[GGA-PBE] Sb3AlB2P6 (P31m): electronic density of states near the Fermi level (within about 0.4 eV) = 0.218 states/eV per atom
[GGA-PBE] AsAuS (#62): electronic density of states near the Fermi level (within about 0.4 eV) = 0.190 states/eV per atom
[r2SCAN meta-GGA] WS3 (P6/mmm), at 4 GPa: electronic density of states near the Fermi level (within about 0.4 eV) = 0.470 states/eV per atom
[GGA-PBE] GePd2SiTi2 (#31) (remark: doubtful: the average over energy may be far from the value at the Fermi level itself, and can even change the other way): electronic density of states near the Fermi level (within about 0.4 eV) = 0.497 states/eV per atom
[TPSS] LiO4ScZn2 (#123): electronic density of states near the Fermi level (within about 0.4 eV) = 0.051 states/eV per atom
[GGA-PBE] ordered PtGe0.5Si0.5 (#6), pressure: 6 GPa: electronic density of states near the Fermi level (within about 0.4 eV) = 0.247 states/eV per atom
[r2SCAN meta-GGA] Si4TaV (#3): electronic density of states near the Fermi level (within about 0.4 eV) = 0.357 states/eV per atom
[GGA-PBE] MnFe2Ni9 (Cmmm), +3% biaxial strain in the (100) plane, other dimensions held: electronic density of states near the Fermi level (within about 0.4 eV) = 0.809 states/eV per atom, degree of spin polarisation around EF = -40.50 %, maximum local spin moment = 3.303 Bohr magnetons
[r2SCAN meta-GGA] ordered Zr0.25Hf0.75Si (#7): electronic density of states near the Fermi level (within about 0.4 eV) = 0.255 states/eV per atom, configurational energy relative to the ordered Cmc21 structure containing 40% unlike pairs = -0.105 meV/atom
[optB88-vdW] Mo3Se3Te5Ti (#156), +3% biaxial (0001) strain at constant perpendicular cell length: electronic density of states near the Fermi level (within about 0.4 eV) = 0.273 states/eV per atom
[DFT-LDA] LiMnVF6 (P42nm): electronic density of states near the Fermi level (within about 0.4 eV) = 0.448 states/eV per atom, degree of spin polarisation around EF = 100 %, maximum local spin moment = 4.365 Bohr magnetons
[PBE+D3(BJ)] BiNbTe4 (#11), pressure: 1 GPa: electronic density of states near the Fermi level (within about 0.4 eV) = 0.585 states/eV per atom
[r2SCAN meta-GGA] CMo4N5Ta2 (#156), +2% biaxial (0001) strain at constant perpendicular cell length: electronic density of states near the Fermi level (within about 0.4 eV) = 0.402 states/eV per atom
[AM05] Al10MoNi (#149), -1.5% biaxial (0001) strain at constant perpendicular cell length: electronic density of states near the Fermi level (within about 0.4 eV) = 0.481 states/eV per atom, strain energy = 5.975 meV/atom, average in-plane stress (tensile positive) = -4.592 GPa
[GGA-PBEsol] Cr3MoO8 (#10), uniaxially strained by -1.6% along [001]: electronic density of states near the Fermi level (within about 0.4 eV) = 0.356 states/eV per atom, degree of spin polarisation around EF = 55.86 %, maximum local spin moment = 2.301 Bohr magnetons, strain energy = 1.353 meV/atom, uniaxial stress σ (positive in tension) = -2.543 GPa
[r2SCAN meta-GGA] SnTe8TiZr2 (#10): electronic density of states near the Fermi level (within about 0.4 eV) = 0.372 states/eV per atom
[DFT-LDA] MoSi4Zr (#3), uniaxially strained by -1.6% along [001]: electronic density of states near the Fermi level (within about 0.4 eV) = 0.302 states/eV per atom, strain energy = 3.380 meV/atom, uniaxial stress σ (positive in tension) = -4.714 GPa
[DFT-LDA] Ge2Si2WZr (#38): electronic density of states near the Fermi level (within about 0.4 eV) = 0.341 states/eV per atom
[LAK] TiV2NbSi8 (Pmm2), +2% biaxial strain in the (001) plane: electronic density of states near the Fermi level (within about 0.4 eV) = 0.469 states/eV per atom
[GGA-PBE] CoO2Zn (#156) (remark: doubtful): electronic density of states near the Fermi level (within about 0.4 eV) = 0.464 states/eV per atom, degree of spin polarisation around EF = -66.51 %
[rev-vdW-DF2] Ge4PbSi4Sn3 (#8), [010] axis strained by +1%, remaining dimensions unchanged: electronic density of states near the Fermi level (within about 0.4 eV) = 0.067 states/eV per atom
[GGA-PBE] Fe4LuO8Sc (#12) (remark: not the ground state): electronic density of states near the Fermi level (within about 0.4 eV) = 0.496 states/eV per atom, degree of spin polarisation around EF = -58.90 %, maximum local spin moment = 3.835 Bohr magnetons
[GGA-PBEsol] CHf3N2 (#182), +2.4% biaxial strain parallel to (0001): electronic density of states near the Fermi level (within about 0.4 eV) = 0.300 states/eV per atom, strain energy = 25.90 meV/atom, average in-plane stress (tensile positive) = 14.37 GPa
[GGA-PBEsol] Al4C5Zr2 (#166), -1.5% biaxial strain parallel to (0001): electronic density of states near the Fermi level (within about 0.4 eV) = 0.175 states/eV per atom, strain energy = 8.202 meV/atom, average in-plane stress (tensile positive) = -7.483 GPa
[GGA-PBE] Al8Cu2PtRu (#21): electronic density of states near the Fermi level (within about 0.4 eV) = 0.429 states/eV per atom
[GFN1-xTB (tight binding)] HfSe8TiZr2 (#10), +1% biaxial strain parallel to (100): electronic density of states near the Fermi level (within about 0.4 eV) = 0.780 states/eV per atom
[GGA-PBE] C6HfNbTa4 (#156), [11-20] axis strained by +2.4%, remaining dimensions unchanged: electronic density of states near the Fermi level (within about 0.4 eV) = 0.306 states/eV per atom
[GGA-PBE] C3InV4 (#194): electronic density of states near the Fermi level (within about 0.4 eV) = 0.469 states/eV per atom
[r2SCAN meta-GGA] Nb2Ni8TaTi (#160): electronic density of states near the Fermi level (within about 0.4 eV) = 1.255 states/eV per atom
[DFT-LDA] CrOPdSe (#8): electronic density of states near the Fermi level (within about 0.4 eV) = 0.641 states/eV per atom, maximum local spin moment = 1.946 Bohr magnetons
[GGA-PBE] HfO8Ta3 (#47): electronic density of states near the Fermi level (within about 0.4 eV) = 0.383 states/eV per atom
[PBE+D3(BJ)] HfS8W3 (#187), -1% biaxial strain parallel to (0001): electronic density of states near the Fermi level (within about 0.4 eV) = 0.110 states/eV per atom, strain energy = 3.283 meV/atom, average in-plane stress (tensile positive) = -2.805 GPa